Formula, Space group, Functional, Remark, Formation energy [eV/atom]
MgB2F8, #164, PBEsol+D3(BJ), doubtful: it includes the strain energy of another functional's geometry, -3.07